Computed values

| crystal | symmetry | case | functional | remark | ω_max(Γ) [1/cm] |
|---|---|---|---|---|---|
| BCl3 | P63/m | pressurized to 2 GPa | PBEsol+D3(BJ) | without LO-TO splitting | 933 |